Computed values

Task: estimate the DFT-r2SCAN result for a Zn atom (bonded to 3 O; 2.32 Å from the defect) at an O vacancy holding one H (charge +1; as H on metal; the missing O was bonded to 1 In and 2 Zn; nearest metals In at 1.9 Å, Zn at 2.2 Å, Zn at 2.3 Å, Zn at 3.3 Å and In at 4.1 Å) in low-density a-InGaZnO4 (ρ = 5.24 g/cm³) (remark: such values missed their lab check; a learned potential made the glass; includes a lasting rearrangement of the glass).
Answer: ⁶⁷Zn C_Q 48.7 MHz and asymmetry parameter η of the electric field gradient tensor 0.54